Simulation summary

Within LDA on r2SCAN+rVV10 geometries, a slab model of the orthorhombic Pca21 ZrO$_2$ (001) surface (free-standing, 6 cation layers) (polar axis c, with 2 × (OH⁻ added on the positive face and H⁺ added on the negative face) per 27 Å² cell, faces named by its polarization as cut) (remark: not checked against measurements) is found to have an energy of the crystal that it was cut from relative to the bulk monoclinic (P21/c) phase of 40.1 meV per cation.

Within PBEsol on r2SCAN+rVV10 geometries, a vacuum-separated HfO$_2$ (111) slab containing 4 cation planes and constructed from the nonpolar orthorhombic structure (space group Pbcn) (bare slab, Miller indices for a 4.9 × 5.7 × 5.2 Å cell) (remark: not checked against measurements) is found to have an energy of the crystal that it was cut from relative to the bulk monoclinic (P21/c) phase of 133.1 meV per cation.

a free-standing (010) film of 4 cation layers cut from polar orthorhombic (Pca21) Hf0.5Zr0.5O2 (polar axis c, Hf and Zr in alternate planes, with 2 × (O replaced by 2 F) on each face per 27 Å² cell) was studied in HSE06 on r2SCAN+rVV10 geometries (remark: not checked against measurements), where its energy of the crystal that it was cut from relative to the bulk monoclinic (P21/c) phase equals 66.5 meV per cation.